Simulation summary

clean TiN(100), reaction Ru(EtCp)2 → C14H17Ru* + H* (by C-H scission, on the surface's metal atoms; Ru(EtCp)2 = bis(ethylcyclopentadienyl)ruthenium) at a full inhibitor layer of octylphosphonic acid (bound by OctPO3H2 → PC8H18O3* + ½ H2; 5.0 per nm²), in-plane cell area 1.78 nm²
functional: r2SCAN+rVV10
remark: not checked against measurements; from a constrained structure, not a true saddle; its electronic state is in doubt
activation barrier from the adsorbed state: 3.39 eV

pristine Cu(111), reaction RuO4 → RuO3* + O* at a full inhibitor layer of butanethiol (bound by BuSH → C4H9S* + ½ H2; 6.1 per nm²), 1.48 nm² slab cell, gas phase at 10 Pa
functional: transition-state theory on r2SCAN+rVV10
remark: not checked against measurements; from a constrained structure, not a true saddle; includes a rearrangement of the surface; the adsorbed precursor is ionized, so this holds only at about one per cell; the inhibitors move aside, over an unknown barrier; the top may be a constrained point on the way into the layer; the top of the way in, as none of the reaction's own was located; with estimated vibrations
log₁₀ of the net reaction rate per surface site (s⁻¹) at 350 °C, side reactions ignored: -1.9